Simulation summary

## trigonal CrLi2O2F (P-3m1), Hg(Li), substituted fraction x = 1/8
rev-vdW-DF2 results
remark: not the ground state; doubtful: the moment doesn't fit the electron count, so bands are partly filled on this k-mesh
cell spin magnetic moment: 12.18 Bohr magnetons
maximum spin magnetic moment on a single atom: 2.854 Bohr magnetons

## orthorhombic Ag3AsS4 (silver tetrathioarsenate) (Pmn21)
r²SCAN+D3(BJ)-ATM results
heat of formation: -0.20 eV per atom